First-principles data

ordered MgS0.5Se0.5 (space group P-4m2, no. 115) by PET-OMat-S+D3(BJ) (machine-learned potential) → polycrystalline shear modulus in the Voigt-Reuss-Hill approximation 16.02 GPa, E_Hill 43.70 GPa, C11 80.94 GPa, C12 32.75 GPa, C13 47.39 GPa, C33 65.32 GPa
α-quartz silicon dioxide, +2% biaxial strain parallel to (0001) by Tersoff (force field) → E_strain 3.591 meV per atom, mean in-plane stress (negative in compression) 2.095 GPa